Simulation summary

TiAgCuRu (P4mm), on the lattice of TiAgCuAl by PBE -> density of electronic states g(E) within roughly 0.2 eV on either side of the Fermi level 0.812 states/eV per atom, average vF 3.217 10⁵ m/s
phi-AgIn2 (I4/mcm), +0.5% biaxial strain in the (001) plane by AM05 -> density of electronic states g(E) within roughly 0.2 eV on either side of the Fermi level 0.396 states/eV per atom
Pt2CuIn (P4/mmm) by LDA (VWN) -> density of electronic states g(E) within roughly 0.2 eV on either side of the Fermi level 0.268 states/eV per atom, average vF 6.139 10⁵ m/s
NiCuSn (I4mm), on the lattice of NiCuAl by BLYP -> density of electronic states g(E) within roughly 0.2 eV on either side of the Fermi level 0.336 states/eV per atom, average vF 7.257 10⁵ m/s
TaWMoC2 (R3m) by PBEsol -> density of electronic states g(E) within roughly 0.2 eV on either side of the Fermi level 0.494 states/eV per atom, VRH shear modulus G 142.9 GPa, polycrystalline Young's modulus (Hill) 372.2 GPa, elastic constant C11 531.6 GPa, elastic constant C12 181.3 GPa, elastic constant C13 226.6 GPa
CSi2 (P3m1) by PBEsol -> density of electronic states g(E) within roughly 0.2 eV on either side of the Fermi level 0.201 states/eV per atom
AgAl4 (I4/m) by PBEsol -> density of electronic states g(E) within roughly 0.2 eV on either side of the Fermi level 0.358 states/eV per atom, directionally averaged bare plasma frequency 9.467 eV, free-carrier plasma energy in the ab plane 9.027 eV, Drude plasma energy ħω_p along the c axis 10.29 eV, mean ρ0 × λ over crystal directions 7.179 10⁻¹⁶ Ω m², basal-plane resistivity scaling figure of merit (ρ0λ) 7.986 10⁻¹⁶ Ω m²
TaNbP2 (P4/mmm) by optB88-vdW -> density of electronic states g(E) within roughly 0.2 eV on either side of the Fermi level 0.738 states/eV per atom